Compound & System & Method & Remark & s-orbital spin population in the atom's PAW sphere [electrons] & p-orbital spin population in the atom's PAW sphere [electrons] & d-orbital spin population in the atom's PAW sphere [electrons] \\
\hline
low-density amorphous InGaZnO4 (4.75 g/cm³) & In atom (neighbours O at 2.10, 2.10, 2.11, 2.19 and 2.20 Å; nearest metal In at 3.15 Å; 2.34 Å from the defect) at an O vacancy (charge +1; the missing O was bonded to 1 In, 2 Ga and 1 Zn; nearest metals Ga at 1.9 Å, Ga at 2.1 Å, In at 2.3 Å, Zn at 2.5 Å and Ga at 2.9 Å) & LAK on r2SCAN geometries & a learned potential made the glass; this form is never the stable one in HSE06 & 0.005 & 0.001 & 0.002 \\